DFT results

PBE0-D3(BJ)//ωB97X-D3(BJ) predicts that the gas-phase dissociative electron attachment e⁻ + CF3CH=CHF → CF3⁻ + CHF=CH (parent molecule: (E)-1,3,3,3-tetrafluoropropene) (remark: not checked against measurements) has a thermodynamic threshold energy at 0 K of 3.12 eV.